Q: What does r2SCAN+rVV10 give for polar orthorhombic (Pca21) Hf0.5Zr0.5O2 with Zn on 3.12% of the cation sites and W on 3.12% of the cation sites (fully relaxed, single Hf15Zr15ZnWO64 SQS)?
A: The mean Born effective charge on Zn atoms is 2.64 e, the mean Born effective charge on Hf atoms is 5.27 e, the mean Born effective charge on Zr atoms is 5.33 e, the mean Born effective charge on W atoms is 6.74 e and the mean Born effective charge on O atoms is -2.63 e.

Q: What does r2SCAN on HSE06 geometries give for C on O's site next to Si on Hf's site in HfO2 in Pca21 (charge -1, spin 1/2, on the O site with 4 Hf at a mean 2.18 Å, about C1 symmetry, nucleus: Hf with 6 O at 2.04 to 2.35 Å and 1 C at 2.33 Å, 2.33 Å from the atom with the most spin) (remark: this charge is never the stable one; the electron may be partly the host's own; the isotropic part lacks core polarization)?
A: The isotropic component of the ¹⁷⁷Hf hyperfine tensor is 71.8 MHz and the axial part (A∥ − A_iso)/2 of the ¹⁷⁷Hf hyperfine tensor is 10.0 MHz.

Task: estimate the DFT (r2SCAN) result for the 15 O atoms (those within 4 Å of the defect) at an O vacancy (charge 0; the missing O was bonded to 2 In and 1 Ga; nearest metals Ga at 1.6 Å, In at 1.7 Å, In at 2.7 Å, In at 2.9 Å and Ga at 3.4 Å) in In-Ga-O in the amorphous phase (In:Ga at. ratio 1:2) (remark: not checked against measurements; a learned potential made the glass).
Answer: average initial-state O 1s core-level binding energy shift relative to the same atoms in the defect-free structure 0.04 eV

Q: What does RPBE//rev-vdW-DF2 give for CHCNH2(ads) on CoSi2(110) with Co/Si termination (remark: the same calculation in rev-vdW-DF2 missed its lab check on binding energies)?
A: The Gibbs adsorption energy within the harmonic approximation at 200 °C and 10 Pa is -0.68 eV, the Gibbs adsorption energy within the harmonic approximation at 300 °C and 10 Pa is -0.39 eV and the Gibbs adsorption energy within the harmonic approximation at 400 °C and 10 Pa is -0.11 eV.

Task: estimate the hybrid DFT (HSE06) result for interstitial O near the interface of amorphous Al2O3 on amorphous In3GaZn2O8 (6.2 Å into the amorphous In3GaZn2O8 from interface 2, bonded to 1 In + 2 O at charge +2, bonded to 2 In + 1 Zn at charge -2) (remark: one site in one model; the defect moves or rebonds away from this site; its depth differs with its charge).
Answer: net spin moment of the cell at charge -2 0.00 Bohr magnetons, closest-neighbor bond length of the O atom, to Zn, charge state -2 1.967 Å and net atomic charge on the O atom from IAO population analysis, charge state -2 -0.98 e

Q: What does B2GP-PLYP-D3(BJ)//ωB97X-D3(BJ) give for the gas-phase dissociative ionization e⁻ + Co(vtms)(CO)(NO) → Co(CO)(NO)⁺ + SiMe3(vinyl) + 2 e⁻ (vtms: vinyltrimethylsilane) (remark: not checked against measurements)?
A: The reaction threshold energy from thermochemistry at 0 K is 8.69 eV.

Q: What does PBEsol on HSE06 geometries give for Ge on La's site next to Ge on La's site in hexagonal La2O3 in P-3m1 (charge -1, spin 1/2, about C1 symmetry, nucleus: O with 1 Ge at 1.82 Å and 3 La at 2.55 to 2.63 Å, 1.82 Å from the atom with the most spin) (remark: this charge is never the stable one)?
A: The ¹⁷O hyperfine coupling (Axx + Ayy + Azz)/3 is -42.5 MHz, the A_dip(¹⁷O) (A∥ = A_iso + 2A_dip) is -14.3 MHz, the nuclear quadrupole coupling constant of ¹⁷O is -4.61 MHz and the local spin population from Voronoi analysis is 0.094 electrons.

Q: What does r2SCAN ΔSCF on HSE06 geometries give for an O atom (bonded to 3 Al at 1.79 to 1.94 Å; 6.4 Å from the defect's centre; 2.8 Å into the amorphous Al2O3 from the interface) at an O vacancy with added 2 H (charge 0; 0.2 Å into the Si from the interface) in a stack of Al2O3-covered Si(001) (remark: atoms' shifts narrowly missed their lab check; one small model of the interface; includes a wider rearrangement of the stack)?
A: The O 1s chemical shift relative to the same atom in the absence of the defect is 0.07 eV.

Task: estimate the hybrid DFT (HSE06) result for chromium substituting for tin in rutile stannic oxide (charge +1, spin 1/2, about D2h symmetry, nucleus: Sn with 6 O at 2.06 to 2.09 Å, 5.87 Å from the atom with the most spin, mean of 4 alike) (remark: the ground state is unsure).
Answer: local spin population from Voronoi analysis 0.000 electrons

Q: What does DFT (r2SCAN) give for hydrogen substituting for selenium in ordered Mg0.25Zn0.75Se in P-43m (ordered alloy)?
A: The d_min(H–Zn), q = -1 is 1.61 Å and the off-centre displacement of the H atom at charge -1 is 1.29 Å.

Task: estimate the result of a mean-field microkinetic model on optB88-vdW//rev-vdW-DF2 (worse than guessing on published processes) for thermal ALD of Ir on Ir(100) from Ir(C2H4)2Cp, then HCOOH (doses: 10 Pa for 2 s then 100 Pa for 10 s, with 5 s purges) (remark: this model missed its lab check; the model has no sink for the precursor's carbon, so any that stays limits growth; no growth of Ir, with solid C favoured; that may be false, as this functional puts deposition too far uphill).
Answer: net growth per cycle (GPC) of Ir at 100 °C 0.00 atoms/nm² and net growth per cycle (GPC) of Ir at 200 °C 0.00 atoms/nm²

Q: What does HSE06 on r2SCAN geometries give for O on C's site at the Lomer edge dislocation in C in Fd-3m (Burgers vector 1/2⟨110⟩, line along ⟨110⟩, glide plane (001), core structure: 5/7 ring, one defect per 10.1 Å of line) (remark: the same calculation in r2SCAN missed its lab check in Si; the crystal between the cell's cores is strongly sheared)?
A: The defect–dislocation binding energy at EF = EV + 0.03 eV, positive for attraction is 3.10 eV and the defect–dislocation binding energy at EF = EV + 4.49 eV, positive for attraction is 5.64 eV.

Q: What does HSE06 ΔSCF on r2SCAN geometries give for magnesium substituting for silicon neighboring chlorine substituting for carbon in 4H-carborundum (4H polytype, charge -1, on the C site with 4 Si at 1.88 to 1.90 Å and the Si site with 4 C at 1.88 to 1.89 Å, atom: Si with 3 C at 1.85 Å and 3 Si at 2.46 to 2.48 Å, 2.6 Å from the defect) (remark: such values missed their lab check; the frozen core may make Si's shifts 10 to 20% too large)?
A: The silicon 2p core-electron binding energy minus its value at the same site in the defect-free lattice is -1.49 eV and the Si 2p BE shift referenced to the mean over Si sites in the pristine host is -1.51 eV.

Q: What does ωB97M-V/SMD//B3LYP-D4 give for the reaction of HF2⁻ with SiF3-C2H5 in water that breaks the Si-C bond (cluster model of an as-made or post-plasma low-k film) (3 additional explicit waters, etchant concentration 1 mol/L, associative mechanism, alternative to the lowest-energy path located) (remark: this method missed its lab check)?
A: The free energy of activation ΔG_act (25 °C, max. rise from reactants or any prior minimum) is 121.2 kJ mol⁻¹.

Task: estimate the LAK with a full core hole on r2SCAN geometries result for an O atom (neighbours Ga at 2.00 Å (which has 5 O), In at 2.11 Å (4 O), Zn at 2.14 Å (4 O), In at 2.26 Å (5 O); 2.76 Å from the defect) at an O vacancy (charge +2; the missing O was bonded to 2 In, 1 Ga and 1 Zn; nearest metals Ga at 2.0 Å, Zn at 2.0 Å, In at 2.2 Å, In at 2.7 Å and In at 2.8 Å) in amorphous InGaZnO4 of low density (5.53 g/cm³) (1 eV broadening, energy scale calibrated to ZnO's measured peak) (remark: not checked against measurements; a learned potential made the glass).
Answer: X-ray absorption cross-section σ at O K-edge peak 1 of 4 0.78 Mb, O K-edge absorption cross section at the 2nd of 4 peaks 0.85 Mb, O K-edge XAS peak height (absolute cross section, 3rd of 4 peaks) 0.66 Mb and σ_peak (O K-edge, peak 4 of 4) 0.46 Mb

Task: estimate the LAK on r2SCAN geometries result for an O atom (bonded to 3 Ga; 2.76 Å from the defect) at interstitial H (charge +1; as a hydroxyl; nearest metals Ga at 2.4 Å, Ga at 2.4 Å, Ga at 2.5 Å, Ga at 2.5 Å and Ga at 2.6 Å) in amorphous Ga2O3 (remark: such values missed their lab check; a learned potential made the glass).
Answer: electric quadrupole coupling constant C_Q of the O-17 nucleus 4.32 MHz